A (010) thin film of WSi2C3 (thickness ≈ 14 Å, indices referred to the ordered cell, Sn substituted for the outermost C) was studied in HSE06 hybrid DFT, where its calculated VBM–CBM gap equals 0.00 eV.

orthorhombic La8N2P4BiSb (space group Amm2) was studied in HSE06 hybrid DFT, where its calculated VBM–CBM gap equals 0.00 eV.

Within r2SCAN meta-GGA, Li_Pd in tetragonal Pd2PtMg3 (space group P4/mmm) (with 12.5% lithium) is found to have a lattice parameter a of 3.055 angstrom, a c-axis lattice parameter of 10.11 angstrom, an average of the 12 shortest interatomic distances from the doping site of 2.880 angstrom and a volumetric strain based on volume per atom of 0.992 %.

Within GGA-PBEsol, monoclinic Pt2MgSi2 (space group C2/m) is found to have a lowest optical-branch frequency at the BZ center (negative for an imaginary mode) of 99.52 cm^-1.

Within r2SCAN meta-GGA, tetragonal SnCr4 (space group I4/m) is found to have a volume per atom of 13.0 Å³ per atom.

Within GGA-PBEsol, the (100) orthorhombic Ga2STe2 surface (space group Imm2) (8.2 Å thick film) is found to have a surface formation energy of 0.37 J/m2.

monoclinic InAl3S4 (space group Pm) was studied in HSE06 hybrid DFT, where its calculated VBM–CBM gap equals 2.57 eV.

A neutral P vacancy in NiAs-type AlP (space group P63/mmc) (48-atom cell, P-rich) was studied in DFT-LDA (remark: doubtful: it includes the strain energy of another functional's geometry), where its defect formation enthalpy ΔHf equals 2.06 eV.